Calculated properties

Crystal	Space group	Theory	Remark	Highest optical phonon frequency at Γ [1/cm]
trigonal Al2NP	P3m1, No. 156	PET-OMAD-S (machine-learned potential)	without LO-TO splitting	658